Within DD-r2SCAN, the Zr(Al) defect in alpha-Al2O3 (total magnetic moment 0 μB for q = +1 and 1 μB for q = 0) is found to have a mass-weighted displacement ΔQ between the charge states (+1/0) of 1.14 amu^½ Å and a largest displacement of an atom between the charge states (+1/0) of 0.10 Å.